First-principles data

Ga5Al3Se8 (space group P3m1), +3.38% shear strain between [1-100] and [0001]
functional: HSE06@PBE
theoretical smallest direct gap: 1.945 eV

15R-zinc(II) sulfide, at 6 GPa
functional: BLYP+U
theoretical smallest direct gap: 3.134 eV
observed: ZnS (zincblende, F-43m) at ambient pressure: band gap = 3.68 eV (300 K)

SnGeO4 (space group Pnc2)
functional: DFT (LDA)
theoretical smallest direct gap: 1.395 eV

KZnF3 (potassium trifluorozincate) (space group Pm-3m), in the unit cell of KCdF3
functional: DFT-PBE
theoretical smallest direct gap: 3.512 eV